DFT results

| Formula | Space group | Functional | Result |
|---|---|---|---|
| C10H14O3S2 | No. 4 | r²SCAN+rVV10 | elastic tensor component C44 3.5 GPa; elastic tensor component C55 5.2 GPa; elastic tensor component C66 7.4 GPa; elastic tensor component C15 0.6 GPa; elastic tensor component C25 2.1 GPa; elastic tensor component C35 3.3 GPa |
| Ni3GeS4 | No. 5 | r2SCAN | elastic tensor component C11 134 GPa; elastic tensor component C12 67.1 GPa; elastic tensor component C13 50.1 GPa; elastic tensor component C22 104 GPa; elastic tensor component C23 67.3 GPa; elastic tensor component C33 140 GPa |